Calculated properties

formula & system & method & remark & result \\
\hline
thermal atomic layer deposition of MoSi$_2$ from Mo(C$_6$H$_6$)$_2$ followed by SiH$_2$I$_2$ on the Mo/Si-terminated (110) surface of tetragonal MoSi$_2$ & doses: 10 Pa for 2 s then 100 Pa for 10 s, with 5 s purges & a mean-field microkinetic model on r2SCAN+rVV10//rev-vdW-DF2 (worse than guessing on published processes) & this model missed its lab check; the model has no sink for the precursor's carbon, so any that stays limits growth; no growth of MoSi2, with solid SiC favoured; that may be false, as this functional puts deposition too far uphill & net Mo growth per cycle at 200 °C 0.0069 atoms/nm²; net Si growth per cycle at 200 °C 0.014 atoms/nm² \\
molybdenum growth on Mo(110) by thermal ALD with sequential pulses of Mo((CH$_3$)$_3$CN)2Cl$_2$ and O$_2$ & doses: 10 Pa for 2 s then 100 Pa for 10 s, with 5 s purges & a mean-field microkinetic model on optB88-vdW//rev-vdW-DF2 (worse than guessing on published processes) & this model missed its lab check; the model has no sink for the precursor's carbon, so any that stays limits growth; saturation is unsure, as dense layers rebuild the surface; no growth of Mo, with solid MoO2 favoured; that may be false, as this functional puts deposition too far uphill & net Mo growth per cycle at 100 °C 0.00 atoms/nm² \\
thermal atomic layer deposition of Mo$_2$N from MoF$_6$ followed by NH$_3$ on the Mo/N-terminated (001) surface of β-Mo$_2$N & doses: 10 Pa for 2 s then 100 Pa for 10 s, with 5 s purges & a mean-field microkinetic model on optB88-vdW//rev-vdW-DF2 (worse than guessing on published processes) & this model missed its lab check; the model lacks some of a nitride's states, so a lack of growth may be false; saturation is unsure, as dense layers rebuild the surface; no growth of Mo2N; that may be false, as this functional puts deposition too far uphill & net Mo growth per cycle at 100 °C 0.00 atoms/nm²; net N growth per cycle at 100 °C 0.00 atoms/nm²; net Mo growth per cycle at 400 °C 0.00 atoms/nm²; net N growth per cycle at 400 °C 0.00 atoms/nm² \\
Mo$_5$Si$_3$ film grown by thermal ALD from successive MoF$_5$, Si$_2$Cl$_6$ and H$_2$ exposures, in that order, on Si-terminated Mo$_5$Si$_3$(110) & doses: 10 Pa for 2 s then 100 Pa for 10 s then 100 Pa for 10 s, with 5 s purges & a mean-field microkinetic model on RPBE//rev-vdW-DF2 (worse than guessing on published processes) & this model missed its lab check; growth from the precursor alone may be false; saturation is unsure, as dense layers rebuild the surface; no growth of Mo5Si3; that may be false, as this functional puts deposition too far uphill & net Mo growth per cycle at 400 °C -0.021 atoms/nm²; net Si growth per cycle at 400 °C -0.013 atoms/nm² \\